Computed values

intermetallic Co2IrZn in No. 123 by HSE06 → total magnetic moment per atom 1.17 μB/atom
intermetallic Zr3Ir2In3 in No. 189 by r2SCAN → basal-plane resistivity due to electron-phonon scattering at 300 K 59.85 μΩ-cm, phonon-induced electrical resistivity in the c direction at 300 K 13.27 μΩ-cm, e-ph coupling constant 0.265, conduction-electron mean free path at 300 K 8.994 nm
magnesium gold antimonide (MgAuSb) in No. 216 by HSE06 → average DOS within approximately ±0.2 eV of the Fermi level 0.113 states/eV per atom
stannous oxide (SnO) in No. 31, sheared by +1.5% between the [100] and [010] axes by HSE06 → computed E_g (direct) 2.756 eV [experimental value: unstrained SnO (P4/nmm): smallest direct gap 2.27 eV]
BeZn3Se3Te in No. 160 by PBEsol → lowest optical phonon frequency at Γ (imaginary shown as negative) 40.32 1/cm
CdHg2ZnTe3S in No. 8 by r2SCAN → formation energy per atom -0.39 eV per atom
beryllium cadmium zinc sulfide (Be2CdZn2S5) in No. 160, (11-20) biaxial strain, ε = +1% by r2SCAN (remark: without LO-TO splitting) → ω_max(Γ) 621 1/cm
Cu2MnSiSe4 in I-42m, -0.8% biaxial strain in the (001) plane by PBEsol → maximum atom-resolved spin moment 4.149 μB, strain energy per atom 0.682 meV per atom, direction-averaged in-plane stress σ_ip (positive for tension) -0.654 GPa